First-principles data

RbK2Cu3As2 [R-3m] / HSE06 / bulk modulus B 24 GPa
Mn2N [Pnnm], +2% biaxial strain in the (001) plane, other dimensions held / HSE06 / theoretical band gap 0.00 eV
Na2UF8 [I4/mmm] / LAK (remark: doubtful: it includes the strain energy of another functional's geometry) / enthalpy of formation -3.46 eV/atom
W3Au [Pm-3n], under uniaxial strain of -0.8% in the [111] direction / HSE06 / strain energy -0.483 meV atom⁻¹ / uniaxial tensile stress (negative in compression) 0.899 GPa